DFT results

DFT (r2SCAN) predicts that Al$_{2}$MgO$_{4}$ spinel (Fd$\bar{3}$m) (-1.2% [111] uniaxial strain) has a strain energy E$_{s}$ of 1.574 meV atom⁻¹ and a uniaxial tensile stress (negative in compression) of -4.447 GPa.

hybrid DFT (HSE06) predicts that CoGe$_{2}$PdSi$_{2}$ (R$\bar{3}$m) has a V/N of 15 Å^3/atom.

hybrid DFT (HSE06) gives O$_{2}$Se (P2$_{1}$2$_{1}$2$_{1}$) a theoretical VBM–CBM gap of 4.5 eV.

PET-OMat-S (machine-learned potential) predicts that AuCuGe$_{2}$La$_{2}$ (P$\bar{6}$m2) has a lowest ω$_{opt}$(Γ) (< 0 if imaginary) of -65.89 cm^-1.

DFT (PBEsol) gives I$_{4}$InNaRb$_{2}$ (P2/m) (+1.5% biaxial strain in (100), no Poisson relaxation) a lowest ω$_{opt}$(Γ) (< 0 if imaginary) of 23.07 cm^-1, a mean electronic dielectric constant ε$_{∞}$ of 3.689 and a static refractive index n(0) averaged over directions of 1.921.

DFT (r2SCAN) predicts that vacancy-ordered double perovskite Cs2ZrBr6 (Fm-3m) (remark: without LO-TO splitting) has a highest Γ-point phonon frequency of 223 cm^-1.

DFT (PBEsol) predicts that BaSr2In (I4/mmm) has a bulk modulus of 16 GPa.

HISS predicts that AgInZnZr (P4mm) has a theoretical VBM–CBM gap of 0.0 eV.